First-principles data

Task: estimate the r2SCAN result for hexagonal YPO4 [P6222].
Answer: me* in the ab plane 0.85 m₀ and effective mass of electrons along the crystallographic c axis 0.65 m₀